tetragonal Na2MgSnSe4 (sodium magnesium tin selenide) (I-4, No. 82), (100) surface, 13.8-Å-thick slab
functional: HISS
ionization energy: 6.7 eV

RhSbSe4 (C2/m), sheet, 4 layers
functional: N12
ionization energy: 5.1 eV